DFT results

ωB97M-V/SMD//B3LYP-D4 predicts that the reaction intermediate for cleavage of the Ge–O bond in Ge(OH)$_{3}$-OGe(OH)$_{3}$ (GeO$_{2}$ cluster model) by HF in aqueous solution (4 further explicit waters, etchant at 1 mol/L, associative path; at this point: adduct) has a Ge-O Wiberg bond order (bond to the leaving group) of 0.54, a charge of the central Ge in Knizia's intrinsic atomic orbital scheme of 1.76 e, an IAO atomic charge on the departing O atom of -0.92 e and a Wiberg index of the Ge–F bond just formed of 0.47.
ωB97M-V/SMD//B3LYP-D4 gives the third intermediate in the aqueous cleavage of the Ge-O bond of GeF3-OSi(OH)3 (a cluster model of a silicate of Ge) by HF with H3O⁺ (3 further explicit waters, etchant at 1 mol/L, its parts already together, associative path; at this point: adduct) a Ge-O Wiberg bond order (bond to the leaving group) of 0.39, a charge of the central Ge in Knizia's intrinsic atomic orbital scheme of 1.89 e and an IAO atomic charge on the departing O atom of -0.83 e.